DFT results

In2SeS [P3m1] by PET-OMat-S+D3(BJ) (machine-learned potential) → volume 27.7 Å³ per atom
ZnAl2 [P-3m1], (10-10)-oriented surface, 12.1 Å film by r2SCAN+D4 (remark: doubtful: it includes the strain energy of another functional's geometry) → surface energy 1.11 J/m²
Li2AgF5 [Cmcm] by GGA-PBE → volume 14.5 Å³ per atom
BiPd [P63/mmc], V_Bi^{0} center, 32-atom cell by GGA-PBEsol → mean outward shift of the defect site's first shell of neighbours 0.012 Å, largest shift of a host atom 0.072 Å
Ta3GeSi5 [C2], neutral Si-on-Ta antisite (10-fold site), 27-atom cell, from the pure elements by r2SCAN+rVV10 (remark: doubtful: it includes the strain energy of another functional's geometry) → formation energy 4.52 eV
Al3BP4 [P-43m] by SevenNet-l3i5 (machine-learned potential) → shear modulus (Hill average) 48.23 GPa, Young's modulus (Hill average) 126.0 GPa, energy of mixing from BP and AlP in the F-43m structure 83.63 meV/atom, Poisson's ratio (Hill average) 0.306, Vickers hardness (empirical estimate) 7.282 GPa, longitudinal speed of sound in a polycrystal 8.268 km/s
WMoS2Te2 [Cm] by HSE → theoretical smallest direct gap 1.733 eV
SnGe2Si21 [Cm] by GGA-PBEsol → density 2.851 g/cm³, mean distance to the nearest neighbour 2.360 Å, lattice constant a 14.43 Å, lattice constant b 11.62 Å, lattice constant c 6.693 Å, β of the conventional cell 117.6 °
ScGaAl2As4 [I4/mmm], C_As center (next to 2 Al, 2 Ga and 2 Sc), 1 in 16 by GGA-PBEsol → density of states within about 0.4 eV of the Fermi level 0.364 states/eV per atom
Si3C2Ge [Imm2] by GGA-PBEsol → lattice constant a 3.201 Å, lattice constant b 10.16 Å, lattice constant c 4.831 Å, density 3.823 g/cm³, mean distance to the nearest neighbour 1.988 Å, shortest distance between two atoms 1.913 Å
Zn3S2Se [P21], V_S^{0} center (site 2 of 2), 24-atom cell, from the pure elements by r²SCAN → formation energy 4.01 eV
In3GaS4 [Cm] by SevenNet-l3i5+D3(BJ) (machine-learned potential) → volume 25.4 Å³ per atom